Relaxed structures from a DFT study of these cases:
- the etch step (*Ge)2GeBr2 + Br2(g) → (*Ge)GeBr3 + *GeBr (Br2 breaking the Ge-Ge back bond; once the site has reacted with 1 HBr) on Ge(100)-(2×1), with one H on each dimer atom
- the etch step Br2(g) → Br (held as an anion, near the surface but with no covalent bond to it) + Br (on a further Ge and a further Ge), with the surface's Ge-Ge parted (the first reaction of Br2 near the Ge-Ge back bond of (*Ge)2GeBr2; once the site has reacted with 1 HBr) on Ge(100)-(2×1), with one H on each dimer atom

They can include metastable forms, forms that only their symmetry keeps from distorting, and reference structures, such as a clean host or a free molecule. Many lattices were held, and may come from another functional. Learned potentials proposed many of the starting structures, and made any amorphous part.

A slab (2 Br, 56 Ge and 24 H atoms), relaxed in r2SCAN+rVV10 with the first 32 atoms held:
82
Lattice="11.3135 0 0 0 11.3135 0 0 0 25" pbc="T T F"
H 3.677 0.849 6.007
H 9.331 0.846 6
H 4.808 1.98 6.007
H 10.467 1.982 6
H 0.846 3.674 6
H 6.505 3.677 6.007
H 1.982 4.811 6
H 7.637 4.808 6.007
H 3.674 6.503 6
H 9.334 6.505 6.007
H 4.811 7.639 6
H 10.465 7.637 6.007
H 0.849 9.334 6.007
H 6.503 9.331 6
H 1.98 10.465 6.007
H 7.639 10.467 6
Ge 2.828 0 6.937
Ge 8.485 0 6.937
Ge 0 2.828 6.937
Ge 5.657 2.828 6.937
Ge 2.828 5.657 6.937
Ge 8.485 5.657 6.937
Ge 0 8.485 6.937
Ge 5.657 8.485 6.937
Ge 1.414 1.414 8.352
Ge 7.071 1.414 8.352
Ge 4.243 4.243 8.352
Ge 9.899 4.243 8.352
Ge 1.414 7.071 8.352
Ge 7.071 7.071 8.352
Ge 4.243 9.899 8.352
Ge 9.899 9.899 8.352
Ge 11.289 0.024 9.767
Ge 2.839 2.842 9.766
Ge 8.518 2.796 9.763
Ge 0.011 5.641 9.754
Ge 5.629 5.684 9.77
Ge 2.849 8.464 9.765
Ge 8.471 8.475 9.766
Ge 5.671 11.305 9.754
Ge 4.282 1.432 11.142
Ge 7.074 4.238 11.085
Ge 9.883 7.032 11.139
Ge 1.413 9.9 11.096
Ge 1.434 4.26 11.203
Ge 7.055 9.883 11.201
Ge 9.899 1.413 11.278
Ge 4.236 7.078 11.276
Ge 2.839 0.004 12.462
Ge 5.722 2.858 12.533
Ge 8.456 5.592 12.53
Ge 11.309 8.475 12.462
Ge 0.043 2.884 12.665
Ge 2.784 5.677 12.715
Ge 5.636 8.533 12.71
Ge 8.43 11.271 12.667
Ge 1.495 1.373 13.971
Ge 4.246 4.149 14
Ge 7.167 7.076 13.991
Ge 9.944 9.82 13.971
Ge 7.016 1.434 14.056
Ge 9.879 4.296 14.055
Ge 1.316 7.176 14.058
Ge 4.136 9.994 14.059
H 9.97 1.343 14.935
Ge 0.464 10.852 15.202
Ge 5.116 0.538 15.322
Ge 3.337 2.293 15.306
Ge 8.895 2.417 15.261
Ge 5.7 5.625 15.294
Ge 10.772 6.196 15.322
Ge 9.02 7.979 15.303
Ge 2.208 9.103 15.29
H 0.077 11.236 16.65
H 2.939 2.709 16.738
Br 4.364 6.952 16.672
H 8.602 8.376 16.735
H 5.485 0.164 16.775
H 8.851 2.459 16.792
H 11.148 5.831 16.775
H 2.438 8.876 16.796
Br 6.886 4.486 16.957

A slab (2 Br, 56 Ge and 24 H atoms), relaxed in r2SCAN+rVV10 with the first 32 atoms held:
82
Lattice="11.3135 0 0 0 11.3135 0 0 0 27.5" pbc="T T F"
H 3.677 0.849 6.007
H 9.331 0.846 6
H 4.808 1.98 6.007
H 10.467 1.982 6
H 0.846 3.674 6
H 6.505 3.677 6.007
H 1.982 4.811 6
H 7.637 4.808 6.007
H 3.674 6.503 6
H 9.334 6.505 6.007
H 4.811 7.639 6
H 10.465 7.637 6.007
H 0.849 9.334 6.007
H 6.503 9.331 6
H 1.98 10.465 6.007
H 7.639 10.467 6
Ge 2.828 0 6.937
Ge 8.485 0 6.937
Ge 0 2.828 6.937
Ge 5.657 2.828 6.937
Ge 2.828 5.657 6.937
Ge 8.485 5.657 6.937
Ge 0 8.485 6.937
Ge 5.657 8.485 6.937
Ge 1.414 1.414 8.352
Ge 7.071 1.414 8.352
Ge 4.243 4.243 8.352
Ge 9.899 4.243 8.352
Ge 1.414 7.071 8.352
Ge 7.071 7.071 8.352
Ge 4.243 9.899 8.352
Ge 9.899 9.899 8.352
Ge 11.287 0.026 9.766
Ge 2.839 2.843 9.765
Ge 8.513 2.8 9.766
Ge 0.01 5.641 9.754
Ge 5.628 5.686 9.768
Ge 2.846 8.467 9.765
Ge 8.472 8.474 9.765
Ge 5.673 11.303 9.754
Ge 4.283 1.434 11.137
Ge 7.071 4.245 11.089
Ge 9.882 7.031 11.138
Ge 1.411 9.903 11.096
Ge 1.434 4.259 11.204
Ge 7.055 9.879 11.202
Ge 9.897 1.415 11.276
Ge 4.237 7.079 11.274
Ge 2.839 0.008 12.457
Ge 5.715 2.865 12.533
Ge 8.451 5.599 12.535
Ge 11.307 8.476 12.459
Ge 0.042 2.884 12.665
Ge 2.785 5.678 12.713
Ge 5.638 8.529 12.713
Ge 8.429 11.269 12.665
Ge 1.495 1.372 13.97
Ge 7.014 1.435 14.047
Ge 4.24 4.149 14.008
Ge 7.166 7.077 14.007
Ge 9.946 9.82 13.972
Ge 9.878 4.298 14.051
Ge 1.318 7.178 14.053
Ge 4.137 9.997 14.051
H 9.968 1.341 14.927
Ge 0.466 10.852 15.203
Ge 5.122 0.534 15.319
Ge 3.338 2.286 15.308
Ge 8.894 2.417 15.252
Ge 5.695 5.623 15.305
Ge 10.782 6.191 15.32
Ge 9.03 7.976 15.307
Ge 2.213 9.103 15.285
H 2.941 2.698 16.742
Br 4.355 6.946 16.684
H 8.616 8.375 16.74
H 0.081 11.236 16.651
H 5.49 0.156 16.77
H 8.848 2.455 16.783
H 11.157 5.823 16.772
H 2.44 8.877 16.792
Br 6.876 4.475 16.964

A slab (4 Br, 56 Ge and 24 H atoms), relaxed in r2SCAN+rVV10 with the first 32 atoms held:
84
Lattice="11.3135 0 0 0 11.3135 0 0 0 27.5" pbc="T T F"
H 3.677 0.849 6.007
H 9.331 0.846 6
H 4.808 1.98 6.007
H 10.467 1.982 6
H 0.846 3.674 6
H 6.505 3.677 6.007
H 1.982 4.811 6
H 7.637 4.808 6.007
H 3.674 6.503 6
H 9.334 6.505 6.007
H 4.811 7.639 6
H 10.465 7.637 6.007
H 0.849 9.334 6.007
H 6.503 9.331 6
H 1.98 10.465 6.007
H 7.639 10.467 6
Ge 2.828 0 6.937
Ge 8.485 0 6.937
Ge 0 2.828 6.937
Ge 5.657 2.828 6.937
Ge 2.828 5.657 6.937
Ge 8.485 5.657 6.937
Ge 0 8.485 6.937
Ge 5.657 8.485 6.937
Ge 1.414 1.414 8.352
Ge 7.071 1.414 8.352
Ge 4.243 4.243 8.352
Ge 9.899 4.243 8.352
Ge 1.414 7.071 8.352
Ge 7.071 7.071 8.352
Ge 4.243 9.899 8.352
Ge 9.899 9.899 8.352
Ge 11.287 0.028 9.764
Ge 2.832 2.847 9.766
Ge 8.512 2.803 9.765
Ge 0.001 5.645 9.759
Ge 5.629 5.687 9.767
Ge 2.849 8.468 9.764
Ge 8.472 8.472 9.767
Ge 5.672 11.301 9.752
Ge 4.278 1.429 11.13
Ge 7.072 4.25 11.09
Ge 1.408 9.899 11.091
Ge 1.43 4.267 11.206
Ge 9.869 7.028 11.156
Ge 7.057 9.881 11.201
Ge 9.898 1.417 11.271
Ge 4.24 7.081 11.273
Ge 2.829 0.009 12.454
Ge 5.716 2.853 12.516
Ge 11.311 8.473 12.46
Ge 8.427 5.603 12.566
Ge 0.032 2.89 12.661
Ge 2.788 5.685 12.712
Ge 5.644 8.531 12.716
Ge 8.44 11.264 12.66
Ge 1.476 1.367 13.965
Ge 7.033 1.44 14.032
Ge 4.248 4.144 13.978
Ge 9.947 9.812 13.971
Ge 4.127 9.987 14.04
Ge 9.874 4.297 14.06
Ge 7.144 7.089 14.054
Ge 1.325 7.181 14.057
H 9.968 1.333 14.931
Ge 5.099 0.564 15.249
Ge 0.463 10.847 15.21
Ge 3.31 2.312 15.285
Ge 8.899 2.412 15.262
Ge 5.663 5.601 15.32
Ge 10.786 6.192 15.319
Ge 9.039 7.978 15.324
Ge 2.217 9.104 15.297
H 2.942 2.701 16.731
Br 4.136 6.699 16.692
H 0.083 11.242 16.655
H 5.463 0.239 16.763
H 8.84 2.439 16.792
H 11.169 5.821 16.767
H 8.685 8.37 16.769
H 2.483 8.883 16.796
Br 6.888 4.471 16.954
Br 6.16 9.925 17.715
Br 6.942 8.167 19.102

A slab (4 Br, 56 Ge and 24 H atoms), relaxed in r2SCAN+rVV10 with the first 32 atoms held:
84
Lattice="11.3135 0 0 0 11.3135 0 0 0 27.5" pbc="T T F"
H 3.677 0.849 6.007
H 9.331 0.846 6
H 4.808 1.98 6.007
H 10.467 1.982 6
H 0.846 3.674 6
H 6.505 3.677 6.007
H 1.982 4.811 6
H 7.637 4.808 6.007
H 3.674 6.503 6
H 9.334 6.505 6.007
H 4.811 7.639 6
H 10.465 7.637 6.007
H 0.849 9.334 6.007
H 6.503 9.331 6
H 1.98 10.465 6.007
H 7.639 10.467 6
Ge 2.828 0 6.937
Ge 8.485 0 6.937
Ge 0 2.828 6.937
Ge 5.657 2.828 6.937
Ge 2.828 5.657 6.937
Ge 8.485 5.657 6.937
Ge 0 8.485 6.937
Ge 5.657 8.485 6.937
Ge 1.414 1.414 8.352
Ge 7.071 1.414 8.352
Ge 4.243 4.243 8.352
Ge 9.899 4.243 8.352
Ge 1.414 7.071 8.352
Ge 7.071 7.071 8.352
Ge 4.243 9.899 8.352
Ge 9.899 9.899 8.352
Ge 5.635 5.668 9.744
Ge 11.293 0.024 9.792
Ge 2.85 2.833 9.766
Ge 8.519 2.79 9.775
Ge 0.002 5.647 9.751
Ge 2.837 8.48 9.766
Ge 8.458 8.494 9.761
Ge 5.676 11.305 9.756
Ge 7.072 4.247 11.078
Ge 9.869 7.059 11.116
Ge 1.425 9.905 11.15
Ge 4.332 1.455 11.156
Ge 1.429 4.243 11.174
Ge 4.224 7.049 11.213
Ge 7.054 9.906 11.228
Ge 9.883 1.397 11.316
Ge 2.893 0.058 12.508
Ge 8.46 5.606 12.501
Ge 11.221 8.53 12.477
Ge 5.748 2.886 12.569
Ge 5.667 8.438 12.649
Ge 0.06 2.877 12.658
Ge 2.748 5.696 12.656
Ge 8.398 11.271 12.769
Ge 4.202 4.201 13.945
Ge 3.936 9.656 13.925
Ge 1.509 1.361 14.012
Ge 9.86 4.28 13.993
Ge 1.187 7.099 13.969
Ge 7.185 7.06 14.009
Ge 9.88 9.832 14.109
Ge 7.103 1.561 14.169
H 10.166 1.434 14.939
Ge 9.046 2.427 15.326
Ge 5.657 5.636 15.262
Ge 10.73 6.12 15.287
Ge 2.022 8.956 15.254
Ge 0.452 10.851 15.257
Ge 3.228 2.476 15.371
Ge 9.021 7.924 15.377
Ge 5.383 1.337 15.888
Br 5.092 10.254 16.074
H 2.692 3.061 16.696
H 11.194 5.738 16.709
Br 4.293 6.824 16.728
H 2.412 8.709 16.717
Br 8.335 11.125 16.741
H 0.181 11.237 16.721
H 9.121 2.761 16.809
H 8.57 8.177 16.82
Br 6.868 4.428 16.858
H 5.791 1.568 17.347

A slab (4 Br, 56 Ge and 24 H atoms), relaxed in r2SCAN+rVV10 with the first 32 atoms held:
84
Lattice="11.3135 0 0 0 11.3135 0 0 0 27.5" pbc="T T F"
H 3.677 0.849 6.007
H 9.331 0.846 6
H 4.808 1.98 6.007
H 10.467 1.982 6
H 0.846 3.674 6
H 6.505 3.677 6.007
H 1.982 4.811 6
H 7.637 4.808 6.007
H 3.674 6.503 6
H 9.334 6.505 6.007
H 4.811 7.639 6
H 10.465 7.637 6.007
H 0.849 9.334 6.007
H 6.503 9.331 6
H 1.98 10.465 6.007
H 7.639 10.467 6
Ge 2.828 0 6.937
Ge 8.485 0 6.937
Ge 0 2.828 6.937
Ge 5.657 2.828 6.937
Ge 2.828 5.657 6.937
Ge 8.485 5.657 6.937
Ge 0 8.485 6.937
Ge 5.657 8.485 6.937
Ge 1.414 1.414 8.352
Ge 7.071 1.414 8.352
Ge 4.243 4.243 8.352
Ge 9.899 4.243 8.352
Ge 1.414 7.071 8.352
Ge 7.071 7.071 8.352
Ge 4.243 9.899 8.352
Ge 9.899 9.899 8.352
Ge 11.288 0.025 9.764
Ge 2.841 2.842 9.767
Ge 8.512 2.801 9.765
Ge 0.012 5.641 9.754
Ge 5.628 5.685 9.767
Ge 2.846 8.465 9.764
Ge 8.468 8.479 9.766
Ge 5.669 11.309 9.757
Ge 4.285 1.439 11.15
Ge 7.065 4.239 11.089
Ge 9.885 7.035 11.133
Ge 1.413 9.903 11.094
Ge 1.434 4.258 11.204
Ge 7.048 9.882 11.204
Ge 9.899 1.414 11.27
Ge 4.235 7.075 11.272
Ge 2.838 0.005 12.46
Ge 8.453 5.6 12.52
Ge 11.308 8.479 12.459
Ge 5.712 2.876 12.554
Ge 0.048 2.875 12.662
Ge 2.79 5.669 12.716
Ge 5.628 8.529 12.71
Ge 8.426 11.278 12.66
Ge 1.5 1.369 13.974
Ge 4.234 4.157 14.04
Ge 9.863 4.274 14.036
Ge 7.159 7.068 13.986
Ge 9.948 9.836 13.965
Ge 7.016 1.434 14.055
Ge 1.334 7.184 14.05
Ge 4.133 9.992 14.055
H 9.972 1.346 14.959
Ge 10.74 6.216 15.238
Ge 0.464 10.855 15.211
Ge 5.122 0.529 15.318
Ge 3.339 2.276 15.321
Ge 8.889 2.414 15.277
Ge 5.702 5.641 15.318
Ge 8.995 8.008 15.287
Ge 2.209 9.106 15.298
Br 4.498 7.098 16.673
H 8.613 8.36 16.739
H 0.075 11.241 16.657
H 5.491 0.147 16.768
H 8.845 2.484 16.804
H 2.954 2.646 16.763
H 11.042 5.867 16.765
H 2.426 8.858 16.802
Br 6.852 4.472 16.977
Br 1.252 5.092 17.754
Br 2.941 4.225 19.189

A slab (4 Br, 56 Ge and 24 H atoms), relaxed in r2SCAN+rVV10 with the first 32 atoms held:
84
Lattice="11.3135 0 0 0 11.3135 0 0 0 27.5" pbc="T T F"
H 3.677 0.849 6.007
H 9.331 0.846 6
H 4.808 1.98 6.007
H 10.467 1.982 6
H 0.846 3.674 6
H 6.505 3.677 6.007
H 1.982 4.811 6
H 7.637 4.808 6.007
H 3.674 6.503 6
H 9.334 6.505 6.007
H 4.811 7.639 6
H 10.465 7.637 6.007
H 0.849 9.334 6.007
H 6.503 9.331 6
H 1.98 10.465 6.007
H 7.639 10.467 6
Ge 2.828 0 6.937
Ge 8.485 0 6.937
Ge 0 2.828 6.937
Ge 5.657 2.828 6.937
Ge 2.828 5.657 6.937
Ge 8.485 5.657 6.937
Ge 0 8.485 6.937
Ge 5.657 8.485 6.937
Ge 1.414 1.414 8.352
Ge 7.071 1.414 8.352
Ge 4.243 4.243 8.352
Ge 9.899 4.243 8.352
Ge 1.414 7.071 8.352
Ge 7.071 7.071 8.352
Ge 4.243 9.899 8.352
Ge 9.899 9.899 8.352
Ge 11.29 0.024 9.766
Ge 2.836 2.843 9.766
Ge 8.516 2.802 9.764
Ge 0.004 5.641 9.761
Ge 5.627 5.689 9.767
Ge 2.848 8.467 9.764
Ge 8.471 8.473 9.767
Ge 5.671 11.302 9.75
Ge 4.276 1.422 11.13
Ge 7.072 4.245 11.084
Ge 1.415 9.902 11.097
Ge 1.435 4.262 11.208
Ge 9.87 7.026 11.154
Ge 7.056 9.883 11.199
Ge 9.9 1.416 11.271
Ge 4.238 7.082 11.275
Ge 2.836 0.007 12.468
Ge 5.72 2.846 12.506
Ge 11.312 8.47 12.46
Ge 8.428 5.596 12.56
Ge 0.04 2.881 12.664
Ge 2.796 5.676 12.717
Ge 5.631 8.548 12.71
Ge 8.429 11.276 12.66
Ge 1.493 1.375 13.978
Ge 7.012 1.436 14.041
Ge 4.259 4.125 13.977
Ge 7.122 7.089 14.024
Ge 9.958 9.839 13.96
Ge 9.869 4.283 14.059
Ge 1.333 7.182 14.059
Ge 4.144 10.008 14.068
H 9.956 1.332 14.958
Ge 0.473 10.851 15.216
Ge 5.126 0.551 15.328
Ge 3.341 2.294 15.299
Ge 8.88 2.409 15.268
Ge 5.663 5.602 15.314
Ge 10.799 6.171 15.316
Ge 9.049 7.965 15.251
Ge 2.225 9.105 15.301
H 2.947 2.73 16.725
Br 4.084 6.643 16.676
H 8.693 8.382 16.745
H 0.069 11.235 16.657
H 5.494 0.221 16.784
H 8.805 2.455 16.796
H 11.143 5.83 16.782
H 2.477 8.873 16.8
Br 6.968 4.597 16.97
Br 6.987 8.967 17.672
Br 5.12 9.625 18.975

A slab (4 Br, 56 Ge and 24 H atoms), relaxed in r2SCAN+rVV10 with the first 32 atoms held:
84
Lattice="11.3135 0 0 0 11.3135 0 0 0 27.5" pbc="T T F"
H 3.677 0.849 6.007
H 9.331 0.846 6
H 4.808 1.98 6.007
H 10.467 1.982 6
H 0.846 3.674 6
H 6.505 3.677 6.007
H 1.982 4.811 6
H 7.637 4.808 6.007
H 3.674 6.503 6
H 9.334 6.505 6.007
H 4.811 7.639 6
H 10.465 7.637 6.007
H 0.849 9.334 6.007
H 6.503 9.331 6
H 1.98 10.465 6.007
H 7.639 10.467 6
Ge 2.828 0 6.937
Ge 8.485 0 6.937
Ge 0 2.828 6.937
Ge 5.657 2.828 6.937
Ge 2.828 5.657 6.937
Ge 8.485 5.657 6.937
Ge 0 8.485 6.937
Ge 5.657 8.485 6.937
Ge 1.414 1.414 8.352
Ge 7.071 1.414 8.352
Ge 4.243 4.243 8.352
Ge 9.899 4.243 8.352
Ge 1.414 7.071 8.352
Ge 7.071 7.071 8.352
Ge 4.243 9.899 8.352
Ge 9.899 9.899 8.352
Ge 11.288 0.026 9.765
Ge 2.839 2.843 9.767
Ge 8.513 2.799 9.765
Ge 0.014 5.64 9.752
Ge 5.628 5.683 9.765
Ge 2.846 8.465 9.763
Ge 8.47 8.478 9.765
Ge 5.67 11.31 9.759
Ge 4.284 1.443 11.15
Ge 7.067 4.239 11.086
Ge 9.888 7.035 11.13
Ge 1.413 9.901 11.091
Ge 1.432 4.256 11.206
Ge 7.052 9.883 11.205
Ge 9.901 1.418 11.275
Ge 4.233 7.072 11.269
Ge 2.839 0.003 12.453
Ge 8.471 5.584 12.509
Ge 11.308 8.479 12.458
Ge 5.712 2.882 12.558
Ge 0.046 2.88 12.672
Ge 2.776 5.682 12.715
Ge 5.633 8.519 12.705
Ge 8.43 11.279 12.662
Ge 1.501 1.362 13.97
Ge 4.213 4.163 14.04
Ge 7.193 7.066 13.962
Ge 9.946 9.83 13.966
Ge 4.133 9.986 14.044
Ge 7.023 1.441 14.055
Ge 9.881 4.298 14.052
Ge 1.308 7.175 14.057
H 9.973 1.355 14.977
Ge 0.465 10.85 15.21
Ge 5.131 0.518 15.304
Ge 3.348 2.258 15.311
Ge 8.893 2.432 15.274
Ge 5.744 5.621 15.285
Ge 10.761 6.203 15.316
Ge 9.021 7.986 15.286
Ge 2.207 9.097 15.284
Br 4.68 7.242 16.668
H 8.58 8.368 16.715
H 0.085 11.236 16.657
H 5.487 0.139 16.759
H 8.835 2.509 16.802
H 2.948 2.593 16.757
H 11.081 5.849 16.777
H 2.439 8.834 16.784
Br 6.763 4.417 17.002
Br 2.637 5.444 17.729
Br 1.019 3.94 18.543

A slab (4 Br, 56 Ge and 24 H atoms), relaxed in r2SCAN+rVV10 with the first 32 atoms held:
84
Lattice="11.3135 0 0 0 11.3135 0 0 0 25" pbc="T T F"
H 3.677 0.849 6.007
H 9.331 0.846 6
H 4.808 1.98 6.007
H 10.467 1.982 6
H 0.846 3.674 6
H 6.505 3.677 6.007
H 1.982 4.811 6
H 7.637 4.808 6.007
H 3.674 6.503 6
H 9.334 6.505 6.007
H 4.811 7.639 6
H 10.465 7.637 6.007
H 0.849 9.334 6.007
H 6.503 9.331 6
H 1.98 10.465 6.007
H 7.639 10.467 6
Ge 2.828 0 6.937
Ge 8.485 0 6.937
Ge 0 2.828 6.937
Ge 5.657 2.828 6.937
Ge 2.828 5.657 6.937
Ge 8.485 5.657 6.937
Ge 0 8.485 6.937
Ge 5.657 8.485 6.937
Ge 1.414 1.414 8.352
Ge 7.071 1.414 8.352
Ge 4.243 4.243 8.352
Ge 9.899 4.243 8.352
Ge 1.414 7.071 8.352
Ge 7.071 7.071 8.352
Ge 4.243 9.899 8.352
Ge 9.899 9.899 8.352
Ge 5.682 11.275 9.734
Ge 11.286 0.028 9.76
Ge 2.822 2.85 9.756
Ge 8.505 2.823 9.769
Ge 11.306 5.647 9.791
Ge 5.634 5.692 9.769
Ge 2.864 8.463 9.754
Ge 8.48 8.463 9.773
Ge 4.243 1.371 11.065
Ge 7.062 4.263 11.114
Ge 1.413 9.885 11.064
Ge 1.448 4.267 11.239
Ge 9.827 7.013 11.212
Ge 7.083 9.886 11.202
Ge 9.891 1.429 11.253
Ge 4.285 7.121 11.275
Ge 2.8 -0.001 12.443
Ge 5.708 2.753 12.407
Ge 0.027 8.457 12.437
Ge 11.308 2.892 12.666
Ge 8.341 5.621 12.682
Ge 2.844 5.738 12.711
Ge 8.463 11.275 12.661
Ge 5.649 8.6 12.751
Ge 4.183 3.987 13.829
Ge 1.412 1.342 13.94
Ge 10.023 9.848 13.923
Ge 7.027 1.436 14.015
Ge 9.847 4.293 14.086
Ge 1.359 7.184 14.052
Ge 4.132 10.051 14.063
Ge 7.161 7.263 14.193
Ge 3.226 2.276 15.218
Ge 0.496 10.824 15.226
Ge 5.077 0.631 15.286
Ge 10.833 6.183 15.31
Ge 9.19 8.056 15.313
Ge 2.262 9.091 15.304
Ge 8.737 2.541 15.368
Br 5.978 4.287 15.42
H 9.839 1.472 15.574
Ge 6.056 6.988 16.481
H 2.89 2.822 16.62
H 0.087 11.209 16.664
H 5.404 0.442 16.775
H 8.242 2.973 16.756
H 11.219 5.84 16.764
H 8.925 8.525 16.751
H 2.582 8.82 16.78
Br 3.895 6.323 17.159
Br 6.058 9.189 17.33
Br 7.563 5.95 17.961

A slab (4 Br, 56 Ge and 24 H atoms), relaxed in r2SCAN+rVV10 with the first 32 atoms held:
84
Lattice="11.3135 0 0 0 11.3135 0 0 0 25" pbc="T T F"
H 3.677 0.849 6.007
H 9.331 0.846 6
H 4.808 1.98 6.007
H 10.467 1.982 6
H 0.846 3.674 6
H 6.505 3.677 6.007
H 1.982 4.811 6
H 7.637 4.808 6.007
H 3.674 6.503 6
H 9.334 6.505 6.007
H 4.811 7.639 6
H 10.465 7.637 6.007
H 0.849 9.334 6.007
H 6.503 9.331 6
H 1.98 10.465 6.007
H 7.639 10.467 6
Ge 2.828 0 6.937
Ge 8.485 0 6.937
Ge 0 2.828 6.937
Ge 5.657 2.828 6.937
Ge 2.828 5.657 6.937
Ge 8.485 5.657 6.937
Ge 0 8.485 6.937
Ge 5.657 8.485 6.937
Ge 1.414 1.414 8.352
Ge 7.071 1.414 8.352
Ge 4.243 4.243 8.352
Ge 9.899 4.243 8.352
Ge 1.414 7.071 8.352
Ge 7.071 7.071 8.352
Ge 4.243 9.899 8.352
Ge 9.899 9.899 8.352
Ge 5.653 0.043 9.735
Ge 8.49 8.471 9.747
Ge 11.279 0.024 9.755
Ge 8.502 2.804 9.775
Ge 2.822 2.866 9.771
Ge 0.014 5.638 9.8
Ge 5.633 5.663 9.769
Ge 2.86 8.433 9.76
Ge 1.393 9.863 11.044
Ge 7.035 4.211 11.129
Ge 7.112 9.971 11.097
Ge 4.254 1.466 11.15
Ge 9.838 7.016 11.185
Ge 9.907 1.429 11.267
Ge 1.474 4.266 11.287
Ge 4.258 7.039 11.28
Ge 2.778 0.002 12.377
Ge 0.02 8.438 12.456
Ge 5.669 8.639 12.499
Ge 5.724 2.817 12.626
Ge 8.367 5.574 12.604
Ge 0.01 2.885 12.693
Ge 8.485 11.265 12.666
Ge 2.891 5.635 12.863
Ge 1.432 1.294 13.928
Ge 7.175 7.329 13.906
Ge 4.121 9.966 13.869
Ge 10.009 9.811 13.967
Ge 7.032 1.351 14.081
Ge 9.82 4.273 14.093
Ge 1.325 7.129 14.073
Ge 4.29 3.993 14.259
Ge 2.312 9.034 15.234
Ge 0.529 10.771 15.239
Ge 5.106 0.361 15.266
Ge 3.262 2.051 15.318
Ge 10.753 6.182 15.336
Ge 9.051 8.016 15.303
Ge 8.724 2.523 15.396
Br 5.261 7.147 15.375
H 9.836 1.458 15.561
Ge 5.32 4.499 16.634
H 2.768 2.372 16.739
H 8.605 8.464 16.706
H 2.777 8.726 16.673
H 5.438 11.094 16.651
H 0.153 11.174 16.681
H 8.279 2.953 16.79
H 11.112 5.839 16.797
Br 7.319 5.512 17.443
Br 3.468 5.442 17.743
Br 5.574 2.526 17.942
